Simulation summary

compound, symmetry, case, theory, remark, result
antiperovskite GeOSr₃ (100) surface, Pnma, 10.6 Å thin film, hybrid DFT (HSE06), -, CBM depth below vacuum 1.65 eV
Ta₅W₃, Im3̄m, -, DFT (PBEsol), -, cell volume per atom 16.8 A^3/atom
Mo₅Ta (112̄0) surface, P3̄m1, 8.9 Å thin film, DFT (PBEsol), doubtful, density of states within about 0.2 eV of the Fermi energy 0.759 states/eV per atom
Au₄Cu (101) surface, I4/mmm, 11.3 Å thin film, DFT (LDA), -, density of states within about 0.2 eV of the Fermi energy 0.291 states/eV per atom
Ti2Pd2GaBi, I-42d, -, DFT (PBEsol), -, ΔH_f -0.48 eV/atom
B1 niobium(IV) carbide, -, "Na incorporated on the Nb sublattice (Na_Nb), 1 out of 16", DFT (PBEsol), -, substitutional energy 4.37 eV
CuHf₄Rh, P4/mmm, -, DFT (r2SCAN), -, cell parameter a 3.211 Å; lattice parameter c 10.84 Å
MoSSe₃W, Pmm2, "Cl incorporated on the S sublattice (Cl_S), 1 out of 8", r2SCAN+D3(BJ), -, substitutional energy 1.22 eV
F₆MoSr, R3̄, "O incorporated on the F sublattice (O_F), O doping level: 16.7%", hybrid DFT (HSE06), -, net spin magnetisation per cell 1 μ_B; maximum local spin moment 0.536 μ_B
CeAu4Zn2, I4/mmm, -, DFT (PBEsol), -, ΔH_f -0.48 eV/atom
Cl₂F₄Rb₂W, C2/m, "Se incorporated on the Cl sublattice (Se_Cl), 1 out of 8", hybrid DFT (HSE06), -, density of states within about 0.4 eV of the Fermi energy 0.111 states/eV per atom
geikielite (MgTiO3), R-3, "(10-11) surface, 12.5 Å film", DFT (r2SCAN), -, CBM depth below vacuum 2.70 eV